| formula | space group | method | result |
|---|---|---|---|
| La2 Li1 S5 Th1 | Cmc2_1 | r2SCAN | formation energy -2.23 eV/atom |
| C6H16CoN10O8 | P-1 | r2SCAN+rVV10 | nearest neighbours (O–H) 0.98 Å; nearest neighbours (N–H) 1.02 Å; nearest neighbours (C–H) 1.09 Å; nearest neighbours (C–O) 1.25 Å; nearest neighbours (N–N) 1.28 Å; nearest neighbours (C–N) 1.33 Å |